Computed values

crystal & system & method & remark & closest Ti-Mo approach [Å] & Bader charge on the titanium solute [e] & segregation-induced normal expansion of the grain boundary, relative to the undecorated boundary [Å] \\
\hline
Ti at the Σ11 (332)[1-10] symmetric tilt grain boundary in bcc Mo & substituting for Mo, 4.3 solute atoms per nm² & r2SCAN meta-GGA & the solute's site lies off the boundary plane & 2.65 & 1.20 & -0.01 \\